| Formula | Symmetry | System | Theory | Remark | Result |
|---|---|---|---|---|---|
| HfCu₆Ga | P4/mmm | on the lattice of HfRh6Ga | r²SCAN | - | N(E) within ~0.2 eV of EF 0.570 states/eV per atom |
| In₂PdNi | P4/mmm | +6.75% shear strain between [001] and [100] | HSEsol | - | N(E) within ~0.2 eV of EF 0.304 states/eV per atom; avg. Fermi velocity vF 9.833 10⁵ m/s; strain-induced change in total energy 15.34 meV per atom; tangential stress 4.734 GPa |
| Heusler HfAu₂In | - | - | SCAN | - | N(E) within ~0.2 eV of EF 0.290 states/eV per atom |
| LaSc₂Ga₃ | P4/mmm | +1.6% biaxial strain in the (001) plane, other dimensions held | r²SCAN | - | N(E) within ~0.2 eV of EF 0.473 states/eV per atom; strain-induced change in total energy 5.282 meV per atom; mean in-plane stress σ∥ (positive = tensile) 2.378 GPa |
| Mg₂Zr₂Hg | I4/mmm | - | r²SCAN | - | N(E) within ~0.2 eV of EF 0.851 states/eV per atom |
| Ag₃Al₅ | P4mm | - | WC | - | N(E) within ~0.2 eV of EF 0.289 states/eV per atom |
| ZrMoSi | P6̄2m | - | GGA-PBEsol | - | N(E) within ~0.2 eV of EF 1.076 states/eV per atom; Hill shear modulus 91.33 GPa; Hill-averaged Young's modulus 235.9 GPa; C11 309.0 GPa; C12 128.7 GPa; C13 143.0 GPa |
| Mo₂Cu | I4/mmm | on the lattice of Mo2Al | r2SCAN-L | - | N(E) within ~0.2 eV of EF 1.016 states/eV per atom; avg. Fermi velocity vF 3.092 10⁵ m/s |
| IrPtSi₂ | Pmn2₁ | - | GGA-PBEsol | - | N(E) within ~0.2 eV of EF 0.132 states/eV per atom; Hill shear modulus 105.3 GPa; Hill-averaged Young's modulus 272.9 GPa; νH 0.295; aggregate compressional wave velocity VP 5.337 km/s; transverse acoustic velocity vT in polycrystalline form 2.875 km/s |
| Rh₂CoAl₄ | R3̄m | - | optPBE-vdW | - | N(E) within ~0.2 eV of EF 0.584 states/eV per atom |
| elemental selenium | C2/m | - | vdW-DF2 | - | N(E) within ~0.2 eV of EF 0.711 states/eV per atom; avg. Fermi velocity vF 5.246 10⁵ m/s |
| SrAl | P6₃/mmc | - | r²SCAN | doubtful | N(E) within ~0.2 eV of EF 0.420 states/eV per atom |